TiSi2O6 (C2) by GGA-PBEsol → calculated band gap 4.27 eV
ordered Hf0.25Zr0.75Se2 (P-3m1), two-dimensional (2D) nanosheet, 3 layers thick by LDA → calculated band gap 0.18 eV
α-gallium mononitride(10-10), 8.4 Å thick film by r2SCAN+rVV10 (remark: doubtful: it includes the strain energy of another functional's geometry) → surface energy 1.98 J/m2
V2AlB2 (Cmmm) by GGA-PBEsol → net moment 0.15 μB/atom
MgHg3ZnTe5 (Imm2), (100) surface, 6.8 Å film by PET-OMat-S (machine-learned potential) → surface energy 0.18 J/m2
Sn2GeSeTe2 (P3m1), neutral Ge vacancy, 24-atom host supercell, chemical potentials taken from the elemental phases by rSCAN (remark: doubtful: it includes the strain energy of another functional's geometry) → defect formation energy 0.13 eV
BaGaAu4 (P6/mmm) by r²SCAN → density of states within about 0.4 eV of the Fermi level 0.282 states/eV per atom
HfSSe (P-3m1), two-dimensional (2D) nanosheet, 1L nanosheet by SevenNet-l3i5+D3(BJ) (machine-learned potential) → cleavage energy 0.41 J/m2